With PBEsol, we obtain for hcp Li (P63/mmc) a lowest optical phonon at the zone centre (negative if imaginary) of 126.2 cm⁻¹.